Calculated properties

[ωB97M-V/SMD//B3LYP-D4] acidic Si–O hydrolysis (cluster: Si(OH)3-OSi(OH)3, model for: SiO2, etchant: aq. H3O⁺), 6 further explicit waters, etchant at 1 mol/L, associative path (remark: this method missed its lab check; a lower path may exist; probably too high, as the hydronium must stay beside the bond): gas-phase electronic energy term in the Gibbs free energy barrier ΔG‡ at 25 °C = -8.2 kJ/mol, implicit solvation term in ΔG‡ (25 °C) = 17.9 kJ/mol, zero-point energy contribution to the Gibbs free energy of activation at 25 °C = 7.1 kJ/mol, thermal enthalpy contribution to the Gibbs free energy of activation at 25 °C = -3.7 kJ/mol, ΔG‡ − ΔH‡ at 25 °C (entropic term, −TΔS‡) = 62.7 kJ/mol
[PBEsol ΔSCF on r2SCAN geometries] cubic GaAs, Ga_{As}-Be_{Ga} associate, charge -1, atom: As with 1 Be at 2.21 Å and 3 Ga at 2.46 to 2.47 Å, 2.2 Å from the defect (remark: such values missed their lab check; one k-point can split like atoms by about 0.3 eV): As 3d core-level shift relative to the perfect crystal = -0.28 eV
[r2SCAN meta-GGA] amorphous phase of In-Ga-Zn-O with 1:1:2 cation stoichiometry, In atom (with a share of the trapped electrons; neighbours O at 2.22, 2.26 and 2.29 Å; H at 2.09 Å; nearest metal Zn at 2.74 Å; 2.09 Å from the defect) at an O vacancy holding one H (charge -1; as H on metal; the missing O was bonded to 1 In, 1 Ga and 1 Zn; nearest metals Ga at 1.7 Å, In at 2.2 Å, Zn at 2.4 Å, Zn at 3.1 Å and Zn at 3.2 Å) (remark: not checked against measurements; a learned potential made the glass; it may ionize in a larger cell; metals trap two of the electrons, and in HSE06 such forms are almost never as stable as charge +1; without the cell's charged background, about 0.2 eV higher per unit of positive charge; with the core hole its sign may differ): initial-state In 1s core-level shift (CLS) from the mean In binding energy in the defect-free film = 0.14 eV, change in the atom's initial-state In 1s binding energy on introducing the defect = 0.20 eV
[r2SCAN+rVV10//rev-vdW-DF2] AlFI at Al-terminated ZrAl3(110) (D0₂₃ phase) (remark: the same calculation in rev-vdW-DF2 missed its lab check): E_f (vs. Al(s), HF(g), HI(g), H2(g)) = -3.81 eV
[LAK on r2SCAN geometries] amorphous Ga-Zn oxide (Ga:Zn = 1:1), O atom (bonded to 1 Ga and 3 Zn; 3.50 Å from the defect) at an O vacancy (charge +2; the missing O was bonded to 2 Ga and 1 Zn; nearest metals Ga at 2.0 Å, Ga at 2.1 Å, Zn at 2.5 Å, Ga at 3.3 Å and Ga at 3.4 Å) (remark: such values missed their lab check; a learned potential made the glass): ¹⁷O quadrupolar coupling constant C_Q = 1.35 MHz
[ωB97M-V//ωB97X-D3(BJ)] gas-phase dissociative ionization e⁻ + Cr(CO)5(CNMe) → Cr(CO)5⁺ + CNMe + 2 e⁻, CNMe: methyl isocyanide (remark: far from the other functionals; the double hybrid and the other functionals disagree; a ground state's spin is unsure): thermodynamic threshold energy at 0 K = 9.25 eV
[r2SCAN on r2SCAN+rVV10 geometries] (101) surface of α-cristobalite SiO2 bearing 2.4 trimethylsiloxy and 2.4 OH groups per square nanometer, C atom (in C5H5F3O2; bonded to 3 H and C) of reacted trifluoroacetylacetone (enol) (turned into C6H8F3O2 (with CH3 from the slab, on Si)), coverage 0.61 per nm² (remark: one of several forms of this termination; other products may be lower): ground-state q_Bader(C) = 0.00 e, Bader atomic charge q(C) in the core-hole final state, hole charge counted = -1.15 e, Bader electrons gained by the adsorbate upon core-hole creation (overestimates the charge transfer) = 0.11
[r2SCAN meta-GGA] threefold-coordinated Ga atom with one dangling bond and three N neighbours, near the interface between SiO2 and the polar faces of Al0.25Ga0.75N, 0.6 Å into the Al0.25Ga0.75N from interface 1, the metal face, (0001), of Al0.25Ga0.75N against SiO2, total charge 0, reaction: among the atoms of Ga-H + HCl, a step that breaks Ga-O, Ga-H and Cl-H and forms Al-Cl and H-H (remark: one path at one site in one model; an end point may not be fully relaxed; may include a change elsewhere in the stack; not checked against measurements): initial-state energy relative to the isolated neutral passivated site and gas-phase HCl = 0.67 eV
[transition-state theory on r2SCAN+rVV10 with RPBE's prefactor] Bi monomer at an A step (square microfacet) on Co(0001) (remark: this method missed its lab check on barriers; the prefactor is assumed, and may be tenfold off): exchange rate per path for step descent at 25 °C = 780000 s⁻¹, exchange rate per path for step descent at 100 °C = 1.3e+07 s⁻¹, exchange rate per path for step descent at 250 °C = 2.9e+08 s⁻¹, exchange rate per path for step descent at 400 °C = 1.7e+09 s⁻¹
[r2SCAN-D4/SMD//B3LYP-D4] aqueous Cd-Te scission with OH⁻ as the etching species (Cd(OH)(H2O)2-TeH cluster for CdTe), 3 further explicit waters, etchant at 1 mol/L, hydrolysis (remark: this method missed its lab check; the change with temperature is unreliable; the metal has fewer neighbors than in many solids, so may react far more easily than its film; the metal may hold too few waters; ωB97M-V's barriers on metals are below measured ones): log10 of the Eyring rate constant per bond (s⁻¹) at 80 °C and 1 M etchant = 4.1
[HSE06 hybrid DFT] β-Ga2O3 (space group C2/m), Mg_{Ga}-Cl_{O} associate, in its lowest form at each charge (remark: not checked against measurements): relaxation volume in charge state 0 = 11.9 Å3, rate of change of formation energy with (001) in-plane biaxial tensile strain at charge 0 = -146 meV/%, formation energy change per unit tensile strain under [100] uniaxial stress, defect charge 0 = -27 meV/%
[ωB97M-V/SMD//B3LYP-D4] second transition state in the aqueous oxidation of the Si-Si bond of SiF3-SiH2SiH3 (a cluster model of silicon) by peracetic acid, 3 further explicit waters, etchant at 1 mol/L, multistep oxidation; at this point: 2 Si-O bonds form, Si-Si breaks and O-O breaks: Wiberg bond index (WBI) for the Si-Si bond to the departing group = 0.69, q_IAO(central Si) = 1.74 e, intrinsic atomic orbital (IAO) charge of the departing silicon = 0.15 e, Si-O Wiberg bond order (forming bond) = 0.04
[r2SCAN on HSE06 geometries] monoclinic HfO2, In_{Hf}-Al_{Hf} associate, charge -1, spin 1/2, about C1 symmetry, nucleus: O with 3 Hf at 2.10 to 2.14 Å and 1 O at 2.15 Å, 2.15 Å from the atom with the most spin (remark: this charge is never the stable one): electric quadrupole interaction constant eQV_zz/h of O-17 = -4.85 MHz, spin density integrated over the atom's Voronoi cell = 0.374 electrons
[LAK on r2SCAN geometries] amorphous Ga-Zn oxide (Ga:Zn = 5:1), Ga atom (bonded to 4 O; 3.91 Å from the defect) at an O vacancy (charge +2; the missing O was bonded to 3 Ga; nearest metals Ga at 1.9 Å, Ga at 2.8 Å, Ga at 2.9 Å, Ga at 3.1 Å and Ga at 3.6 Å) (remark: such values missed their lab check; a learned potential made the glass; includes a lasting rearrangement of the glass): nuclear quadrupole coupling constant C_Q of ⁷¹Ga = 18.5 MHz
[DFT (PBEsol)] wz-AlN:Li,Si with 8.33% Li and 16.7% Si as percentages of all cation sites, stress-free, one quasi-random Al36Si8Li4N48 cell, uniform polarization reversal through the layered hexagonal structure (remark: the same calculation in r2SCAN+rVV10 missed its lab check; real films switch at far lower fields): E_c (intrinsic, max. path slope, forward) = 30.5 MV/cm, ideal coercive field from the steepest point of the switching energy profile, backward = 29.6 MV/cm
[r2SCAN+rVV10] uncharged 180° domain wall in an SnS-type monolayer of Sn2STe (Sn and S above, Sn and Te below), started on a row with a lower metal, two walls per 10 cells (remark: not checked against measurements; the wall may be at a saddle, and functionals differ widely): domain wall energy (negative if stripe domains are favored) = 53.80 meV/Å, domain-wall width from the steepest row-to-row gradient = 4.4 Å, ratio of the peak polar displacement between domain walls to that of the monodomain layer = 0.99
[r2SCAN+rVV10] pristine InP(110), reaction Bi(CH3)3(g) → Bi(CH3)2* + CH3* (dissociative adsorption; Bi(CH3)2 goes to the P atom and CH3 to the In atom) at two bonded surface atoms (bare In and bare P), 1.47 nm² cell (remark: not checked against measurements): initial-state adsorption energy ΔE_ads (negative if energetically favourable) = -0.90 eV, product energy relative to the isolated reactants = -1.45 eV
[HSE06 on r2SCAN geometries] diamond (Fd-3m) with 0.781% of the C atoms replaced by Al (1.4×10²¹ cm⁻³), periodic array of neutral dopants, at the undoped r2SCAN lattice, no spin-orbit coupling (remark: not checked against measurements; its carriers are neither clearly free nor bound; the valence band edge is ill-defined): change in energy with doping of the lowest level split from the top of the valence band, for minority spin = -0.463 eV, minority-spin spectral weight carried by the lowest level arising from the splitting of the valence band maximum (VBM) = 52 %, energy shift on doping of the second-lowest component of the split valence band maximum in the minority-spin channel = 0.746 eV, share of the valence-band-edge spectral weight in its second-lowest split component (minority spin) = 46 %
[ωB97X-D3(BJ)] the gas-phase protolysis Al(CH3CH(CH3)O)(CH3)2 + HBr → Al(CH3CH(CH3)O)(CH3)Br + CH4: S(products) − S(reactants) at 298 K and 1 bar = -21.5 J/(mol K), zero-point energy correction to the reaction enthalpy = 12.6 kJ/mol
[RPBE//rev-vdW-DF2] the reaction SiBr2Cl2* → SiBrCl2* + Br* on Si-terminated ZrSi2(021) (axes c < a < b) (remark: not checked against measurements): ΔE_rxn (species adsorbed separately) = -1.34 eV
[r2SCAN meta-GGA] romarchite (SnO), H_{i}-K_{Sn} associate, charge 0 (remark: such values missed their lab check): O 1s binding energy shift relative to defect-free bulk in the initial-state approximation (single atom 0.9 Å from the defect centre) = 0.79 eV, average change in oxygen 1s binding energy from its perfect-crystal value for 2 atoms 2.6 Å from the defect center (initial-state approximation) = -0.35 eV, O 1s binding energy shift relative to defect-free bulk in the initial-state approximation (single atom 3.0 Å from the defect centre) = -0.11 eV, O 1s binding energy shift relative to defect-free bulk in the initial-state approximation (single atom 3.1 Å from the defect centre) = -0.09 eV, O 1s binding energy shift relative to defect-free bulk in the initial-state approximation (single atom 3.4 Å from the defect centre) = -0.53 eV, O 1s binding energy shift relative to defect-free bulk in the initial-state approximation (single atom 4.1 Å from the defect centre) = 0.11 eV
[HSE06 hybrid DFT] near-interface Si dangling bond with two Si and one Ge back-bonds at SiO2 on Si-strained Si0.5Ge0.5(001), 0.8 Å into the Si0.5Ge0.5 from interface 2, total charge 0, reaction: Si-H + NH3 → Si-NH2 + H2 (remark: one path at one site in one model; may include a change elsewhere in the stack; not checked against measurements): initial-state energy relative to the isolated neutral passivated site and gas-phase NH3 = 0.96 eV, transition state (TS) energy with the non-interacting neutral passivated defect and NH3 gas molecule as the reference = 1.85 eV, energy of the final state with respect to the neutral passivated site alone and a free NH3 molecule = 0.95 eV
[LAK ΔSCF on r2SCAN geometries] amorphous phase of In-Ga-Zn-O with 1:2:1 cation stoichiometry, Zn atom (with a share of the trapped electrons; neighbours O at 1.97, 2.05 and 2.08 Å; nearest metal Ga at 2.48 Å; 2.02 Å from the defect) at an O vacancy (charge 0; the missing O was bonded to 2 Ga and 2 Zn; nearest metals Ga at 1.3 Å, Zn at 1.8 Å, Zn at 2.0 Å, Ga at 2.4 Å and Ga at 3.2 Å) (remark: not checked against measurements; a learned potential made the glass; includes a lasting rearrangement of the glass): XPS chemical shift ΔE_b of the Zn 2p level relative to its mean in the defect-free film = 0.36 eV
[DFT (PBEsol)] S monomer on Zr(0001): nearest-neighbour distance to Zr at the saddle point for the most facile hop = 2.51 Å, saddle-point height over the outermost atom of the clean surface, lowest-energy hopping path = 1.78 Å, abs(μ_spin) on the adatom (Hirshfeld, easiest-hop saddle) = 0.00 μB
[RPBE//rev-vdW-DF2] elementary step *N2H4 → 2 *NH2 on Mo(321) in the presence of 2.7 preadsorbed CH2CHCH2 species per nm², 1.11 nm² cell (remark: not checked against measurements; the layer rearranges into a higher form than its reference, and a lower one may exist): ΔE_rxn (species adsorbed separately) = -2.97 eV
[r2SCAN meta-GGA] Ga-on-Al substitutional defect near the amorphous Al2O3/amorphous InGa3Zn2O8 heterointerface, 4.8 Å into the amorphous Al2O3 from interface 2, at a site bonded to 5 O (remark: one site in one model; shallow levels aren't counted): lowest-formation-energy charge state across the whole amorphous InGa3Zn2O8 band gap = 0.00 e
[RPBE on rescaled r2SCAN geometries] Al1 Ru1 (space group Pm-3m), interstitial O paired with Cu substituting for Ru, CsCl type structure, 108-site supercell, 4.71 Å apart, sharing no host neighbours, O beside 2 Al and 3 Ru (remark: not checked against measurements; the interaction reaches far, so further shells and periodic images may matter): E_b (positive if bound) = -0.060 eV
[harmonic transition-state theory on r2SCAN+rVV10//rev-vdW-DF2] reaction Al(CH3CH(CH2)CH3)3* + Ni(tmeda)Cl2* → Al(CH3CH(CH2)CH3)3Cl* + Ni(tmeda)Cl* on Al-terminated Ni2Al3(10-11), tmeda: tetramethylethylenediamine (remark: the same calculation in rev-vdW-DF2 missed its lab check on barriers; the barrier may be far too high, as the path may not begin at the reactant's lowest pose; only an estimate, as no saddle converged): log10 of the forward rate constant in site⁻¹ s⁻¹ at 200 °C and unit coverages = 8.1, log10 of the forward rate constant in site⁻¹ s⁻¹ at 300 °C and unit coverages = 9.1, log10 of the forward rate constant in site⁻¹ s⁻¹ at 400 °C and unit coverages = 9.7, 300 °C reverse rate constant per site at unit coverages, log10(k/s⁻¹) = 5.7
[HSE06 hybrid DFT] wurtzite AlN, Ti_{Al}-Si_{Al} associate, charge -1, spin 3/2, about C1 symmetry, nucleus: Al with 4 N at 1.80 to 1.90 Å, 3.19 Å from the atom with the most spin (remark: the isotropic part lacks core polarization): ²⁷Al Fermi contact coupling A_iso = 14.8 MHz, ²⁷Al dipolar hyperfine coupling b (A_∥ = a_iso + 2b) = 0.79 MHz
[one-shot HSE06 on r2SCAN+rVV10 orbitals and geometries] free-standing (001) slab of antipolar orthorhombic (Pbca) Hf0.5Zr0.5O2 with 6 cation layers, indexed on a 10.0 × 5.2 × 5.1 Å cell, Hf and Zr in alternate planes, bare, doped with 2 N for O and 1 O vacancy per 53 Å² cell, dopants in the outermost cation layer (remark: the same calculation in r2SCAN+rVV10 missed its lab check; includes a lasting rearrangement of the host; the doped film is only metastable with the dopants in the middle; includes a lasting rearrangement of the host with the dopants in the middle; includes a rearrangement of a face with the dopants in the middle): energy change on dopant segregation from the middle of the slab (negative if energetically preferred) = -0.391 eV per N
[r2SCAN+rVV10] Sc- and Mo-codoped o-ZrO2 (Pca2₁), Sc at 12.5% and Mo at 6.25% of the cation sublattice, stress-free, one quasi-random Zr26Sc4Mo2O64 cell, lowest unconstrained path found for polarization reversal in 32 formula units (remark: not checked against measurements): ferroelectric switching energy barrier = 14.1 meV per formula unit
[HSE06 hybrid DFT] alpha-Al2O3 (space group R-3c), Si_{Al}-Hf_{Al} associate, charge +1, spin 1/2, about C3 symmetry, nucleus: O with 1 Si at 1.68 Å and 3 Al at 1.91 to 2.10 Å, 1.68 Å from the atom with the most spin, mean of 3 alike (remark: this charge is never the stable one): site-projected net spin of p character (PAW sphere) = 0.017 electrons